Crystal & Space group & Case & Theory & Result \\
\hline
Na₂In₂TeSe₃ & #5 & - & PBEsol & lowest optical phonon at the zone centre (negative if imaginary) 38.35 cm⁻¹ \\
ZrTiSi & #139 & +2.4% biaxial strain parallel to (001), zero out-of-plane strain & r2SCAN & lowest optical phonon at the zone centre (negative if imaginary) 133.4 cm⁻¹ \\
AgAlSe2O8 & C2/m & - & HSE06 & calculated band gap 3.76 eV \\
CuSn2 & Fm-3m & on the lattice of PdSn2 & vdW-DF2 & calculated band gap 0.00 eV \\
W₃ZnCd₂Al₆ & #69 & - & PET-OMat-S (machine-learned potential) & volume 16.1 Å³/atom \\
Fe3Ga2Al & P4/mmm & - & PBEsol & density 7.980 g/cm³; mean distance to the nearest neighbour 2.459 Å; lattice constant a 2.855 Å; lattice constant c 8.524 Å; mean distance from the Fe site to its 8 nearest neighbours 2.469 Å \\
ZnPbAs₂ & #122 & at 2 GPa & r2SCAN+rVV10 & calculated band gap 0.00 eV \\
V₃B₄ & #71 & - & PBEsol & phonon-limited resistivity at 300 K 9.2 μΩ cm \\